Calculated properties

rhombohedral Bi (0001) in R-3m, t_film = 15.5 Å by DFT-LDA (remark: doubtful: it includes the strain energy of another functional's geometry) -> surface energy σ 0.32 J/m^2; vs experimental value: Bi (phase not stated): mean surface energy = 0.521 J/m² (512 K, in vacuum or argon)
γ-CuTi (100), t_film = 9.4 Å by DFT (PBE) -> N(E) within ~0.2 eV of E_F 0.883 states/eV per atom
ZnSn3O4 in Pmm2 by r²SCAN+D3(BJ) -> cell volume per atom 17.0 Å^3/atom
GaSb, (110)-oriented slab, t ≈ 11 Å, outermost Sb atoms replaced with P by HSE06@PBE -> conduction band minimum below the vacuum level 4.39 eV
RhCoAl2 in P4/mmm, neutral Rh-on-Co antisite, 32-atom cell by r2SCAN meta-GGA -> average nearest-neighbor outward relaxation at the defect site 0.043 Å, maximum host-atom displacement 0.043 Å
Al4Co3 (010) in Cm, t_film = 5.4 Å by DFT-LDA -> N(E) within ~0.2 eV of E_F 1.150 states/eV per atom
In2Ga3As5 in Imm2 by DFT (PBE) -> cell parameter a 4.189 Å, b-axis length 20.94 Å, unit-cell parameter c 5.940 Å, mass per unit volume 5.184 g cm⁻³, average distance from each atom to its closest neighbor 2.533 Å, minimum distance between any two atoms 2.503 Å
bcc Fe, point defect Ni_Fe, 1 out of 32 by DFT (PBEsol) -> N(E) within ~0.4 eV of E_F 0.975 states/eV per atom, spin polarisation of the electronic states near the Fermi level 22.89 %, maximum atom-resolved spin moment 2.201 μB
ordered InSe0.5S0.5 in R3m, 2D form, 2-layer stack by r²SCAN+rVV10 (remark: doubtful) -> conduction band minimum below the vacuum level 4.42 eV
ordered Hf0.5Ti0.5N in Pmmn by DFT (PBE) -> bulk modulus 256 GPa
BiSbTeSe2, 2D form by HSE06@PBE (remark: doubtful) -> conduction band minimum below the vacuum level 4.80 eV
Tl2O, point defect V_Tl[0] in a sheet, 36-atom simulation cell by r2SCAN meta-GGA (remark: doubtful) -> net spin magnetic moment per cell 0.000 μB, maximum atom-resolved spin moment 0.000 μB